Computed values

[HSE06 on r²SCAN geometries] amorphous InGaZnO4, O atom (bonded to 1 In, 1 Ga and 1 Zn; 3.19 Å from the defect) at interstitial H (charge +1; as a hydroxyl; nearest metals Ga at 2.5 Å, Ga at 2.6 Å, In at 2.6 Å, Ga at 2.9 Å and Zn at 3.1 Å) (remark: such values missed their lab check; a learned potential made the glass): quadrupole coupling C_Q of ¹⁷O = 4.04 MHz